We ran DFT-r2SCAN on rhombohedral AcSc(BO3)2 (R-3) and found that its bulk elastic modulus is 135 GPa.
When triclinic Ba(AsF6)F (P-1) is calculated with DFT-r2SCAN, the bulk elastic modulus is 31 GPa.